{"formula": "ThSi2-type BaGe2", "sg": "I4_1/amd", "xc": "r2SCAN", "superconducting transition temperature for μ* = 0.10 [K]": 6.1, "superconducting transition temperature for μ* = 0.16 [K]": 3.8}
{"formula": "LaAuSb2", "sg": "P4/nmm", "xc": "r2SCAN", "superconducting transition temperature for μ* = 0.10 [K]": 0.47, "superconducting transition temperature for μ* = 0.16 [K]": 0.00}
{"formula": "Cu3Sn", "sg": "P6_3/mmc", "xc": "r2SCAN", "superconducting transition temperature for μ* = 0.10 [K]": 0.00, "superconducting transition temperature for μ* = 0.16 [K]": 0.00}
{"formula": "AlB2-type TaB2", "sg": "P6/mmm", "xc": "PBEsol with spin–orbit coupling", "superconducting transition temperature for μ* = 0.10 [K]": 14, "superconducting transition temperature for μ* = 0.16 [K]": 9.0}